- Ca2Ti7O16 in R-3: HSE06 hybrid DFT calculated lowest direct bandgap 4.26 eV, calculated E<sub>g</sub> (with SOC) 4.16 eV
- C11H14N2O2 in C2/c: HSE06 hybrid DFT calculated lowest direct bandgap 5.29 eV, calculated E<sub>g</sub> (with SOC) 5.23 eV
- Rb<sub>3</sub>AsO<sub>3</sub> in P2<sub>1</sub>3: r2SCAN meta-GGA calculated lowest direct bandgap 3.84 eV
- C<sub>15</sub>H<sub>12</sub>BrNO<sub>2</sub>S in P-1: HSE06 hybrid DFT calculated lowest direct bandgap 2.97 eV, calculated E<sub>g</sub> (with SOC) 2.96 eV
- C<sub>12</sub>H<sub>10</sub>BrCuN<sub>6</sub> in P-1: HSE06 hybrid DFT calculated lowest direct bandgap 2.44 eV, calculated E<sub>g</sub> (with SOC) 2.43 eV
- C6H8Cl2N2O2Zn in Pc: r²SCAN+rVV10 calculated lowest direct bandgap 4.87 eV
- Ca<sub>5</sub>Ti<sub>2</sub>N<sub>6</sub> in C2/c: HSE06 hybrid DFT calculated lowest direct bandgap 2.81 eV, calculated E<sub>g</sub> (with SOC) 2.79 eV
- SrGa<sub>2</sub>O<sub>4</sub> in P2<sub>1</sub>: HSE06 hybrid DFT calculated lowest direct bandgap 4.81 eV, calculated E<sub>g</sub> (with SOC) 4.81 eV [measured: SrGa2O4 (phase not stated): optical gap 4.7 eV (optical absorption)]